Computed values

compound & symmetry & system & functional & result \\
\hline
MgSn$_5$Se$_6$ & C2/m & [100]–[010] shear strain: +1.8% & hybrid DFT (HSE06) & computed smallest direct gap 0.621 eV; energy relative to the unstrained cell 0.523 meV/atom; shear stress 0.390 GPa \\
Pb$_2$Zn$_4$SSe$_5$ & Cm & - & r²SCANh & computed smallest direct gap 2.484 eV \\